Compound, Symmetry, Theory, Result
cesium bismuth uranium sulfide Cs2Bi2US6, "C2/m, monoclinic", r2SCAN+rVV10 shifted to the HSE06 gap, static refractive index n(0) 2.32; optical dielectric constant 5.37; n(589 nm) 2.43; static electronic birefringence 0.212; 589 nm birefringence 0.259; threshold energy for direct absorption of 1 per micrometer 3.18 eV
YTa3N6, P21/m, r2SCAN shifted to the HSE06 gap, static refractive index n(0) 3.23; optical dielectric constant 10.5; n(589 nm) 3.70; static electronic birefringence 0.220; 589 nm birefringence 0.480; threshold energy for direct absorption of 1 per micrometer 1.56 eV
margarosanite (Ca2O9PbSi3), -, r2SCAN shifted to the HSE06 gap + SOC, static refractive index n(0) 1.77; optical dielectric constant 3.14; n(589 nm) 1.80; static electronic birefringence 0.028; 589 nm birefringence 0.030; Abbe value 41
O26S4Te4Y4, "P-1, triclinic", r2SCAN shifted to the HSE06 gap, static refractive index n(0) 1.77; optical dielectric constant 3.12; n(589 nm) 1.79; static electronic birefringence 0.089; 589 nm birefringence 0.101; Abbe value 40
CsNiAsF6, C2, r2SCAN+U shifted to the HSE06 gap, static refractive index n(0) 1.53; optical dielectric constant 2.35; n(589 nm) 1.55; static electronic birefringence 0.065; 589 nm birefringence 0.070; Abbe value 48
AlF2Na5O8P2, "P-3, trigonal", r2SCAN shifted to the HSE06 gap, static refractive index n(0) 1.51; optical dielectric constant 2.27; n(589 nm) 1.51; static electronic birefringence 0.001; 589 nm birefringence 0.001; Abbe value 85
Cl8Re2S, "C2/m, monoclinic", r2SCAN+rVV10 shifted to the HSE06 gap, static refractive index n(0) 2.75; optical dielectric constant 7.58; n(589 nm) 3.32; static electronic birefringence 0.641; 589 nm birefringence 1.941; threshold energy for direct absorption of 1 per micrometer 1.06 eV
Na2AuH5, I4mm, r2SCAN shifted to the HSE06 gap, static refractive index n(0) 2.00; optical dielectric constant 4.00; n(589 nm) 2.14; static electronic birefringence 0.151; 589 nm birefringence 0.263; threshold energy for direct absorption of 1 per micrometer 2.75 eV